Calculated properties

Crystal & Case & Functional & Remark & ΔE$_{el}$(doublet → quartet) [eV] \\
\hline
gaseous Zr(NH2) & name: amidozirconium & r2SCAN-D4//ωB97X-D3(BJ) & a ground state's spin is unsure & -0.06 \\
gaseous Ir(OAc)⁻ & doublet, rearranged, anion of: (acetato)iridium & ωB97M-V//ωB97X-D3(BJ) & a ground state's spin is unsure & 0.05 \\
gaseous PdCp(NH2)⁺ & doublet, cation of: amido(cyclopentadienyl)palladium & r2SCAN-D4//ωB97X-D3(BJ) & - & 0.47 \\
gaseous IrOCl⁺ & doublet, cation of: chlorooxoiridium & PBE0-D3(BJ)//ωB97X-D3(BJ) & - & 0.31 \\
gaseous MoOClI⁻ & doublet, anion of: chloroiodooxomolybdenum & B2GP-PLYP-D3(BJ)//ωB97X-D3(BJ) & - & 0.30 \\
gaseous NiCl2(OMe2)⁺ & doublet, cation of: dichloro(dimethyl ether)nickel & r2SCAN-D4//ωB97X-D3(BJ) & a ground state's spin is unsure & -0.58 \\
gaseous MoCl2(CO)2⁺ & doublet, cation of: dicarbonyldichloromolybdenum & ωB97M-V//ωB97X-D3(BJ) & - & 0.30 \\
gaseous Ru(CNMe)⁻ & doublet, anion of: (methyl isocyanide)ruthenium & r2SCAN-D4//ωB97X-D3(BJ) & - & 0.53 \\
gaseous Mo(C4H6)(CO)⁻ & doublet, anion of: (butadiene)(carbonyl)molybdenum & r2SCAN-D4//ωB97X-D3(BJ) & a ground state's spin is unsure & 0.14 \\
gaseous Mo(EtCp)(CO)2 & name: dicarbonyl(ethylcyclopentadienyl)molybdenum & ωB97M-V//ωB97X-D3(BJ) & - & 0.18 \\
gaseous Ru(OH)3 & name: trihydroxoruthenium & PBE0-D3(BJ)//ωB97X-D3(BJ) & - & 0.37 \\
gaseous MoOF2⁻ & doublet, anion of: difluorooxomolybdenum & r2SCAN-D4//ωB97X-D3(BJ) & - & 0.26 \\
gaseous PtOBr & name: bromooxoplatinum & ωB97M-V//ωB97X-D3(BJ) & a ground state's spin is unsure; spin-contaminated & -0.02 \\
gaseous Rh(O2CH)⁺ & doublet, cation of: (formato)rhodium & PBE0-D3(BJ)//ωB97X-D3(BJ) & - & 0.21 \\
gaseous MoOI2⁻ & doublet, anion of: diiodooxomolybdenum & PBE0-D3(BJ)//ωB97X-D3(BJ) & - & 0.05 \\
gaseous B(PH3) & name: (phosphine)boron & ωB97M-V//ωB97X-D3(BJ) & a ground state's spin is unsure & 0.43 \\